Computed values

1. YSc2InN4 in I4/mmm: PET-OMAD-S (machine-learned potential) frequency of the lowest Γ-point optical mode (negative values denote imaginary frequencies) 142.4 1/cm, lattice thermal conductivity at room temperature, averaged over x, y and z 6.071 W/(m K), κ_lat ⊥ c at room temperature 6.390 W/(m K), lattice contribution to the c-axis thermal conductivity at room temperature 5.432 W/(m K), directionally averaged lattice thermal conductivity at room temperature without isotope scattering 6.073 W/(m K)
2. Mn2PtGe in P4/mmm: HSE03 frequency of the lowest Γ-point optical mode (negative values denote imaginary frequencies) 85.29 1/cm